First-principles data

| Formula | System | Theory | Remark | Quadrupole coupling C_Q of ¹⁷O [MHz] |
|---|---|---|---|---|
| amorphous InGaZnO4 (a-InGaZnO4) | O atom (bonded to 1 In and 3 Zn; 3.23 Å from the defect) at an O vacancy holding one H (charge -1; as H on metal; the missing O was bonded to 1 In and 2 Ga; nearest metals Ga at 1.5 Å, Zn at 1.6 Å, Zn at 2.3 Å, Ga at 2.5 Å and Ga at 3.0 Å) | LAK on r2SCAN geometries | such values missed their lab check; a learned potential made the glass; metals trap two of the electrons, and in HSE06 such forms are almost never as stable as charge +1 | -1.77 |